Calculated properties

Compound, Space group, System, Functional, Remark, Result
ErFe2Si2, No. 139, -, DFT-PBEsol, -, density of states within about 0.4 eV of the Fermi level 1.752 states/eV per atom; spin polarisation near the Fermi level -64.64 %; largest spin moment on one atom 2.634 μB
Y4Hf3O12, No. 2, -, DFT-PBEsol, doubtful, hole mass (harmonic mean over directions) 1.890 m_e
SiN2, No. 205, "Cd atom occupying a Si lattice site (Cd(Si)), Cd doping level: 12.5%", DFT-HSE06, "doubtful: the cells may be in different spin or electronic states, so their differences needn't come from the stated change", computed widest gap near the Fermi level 4.874 eV; computed gap between filled and empty levels 0.000 eV
ordered Tl2S0.5Se0.5, No. 12, "(010) surface plane, 4.4 Å thick film", DFT-HSE06, -, computed smallest direct gap 1.708 eV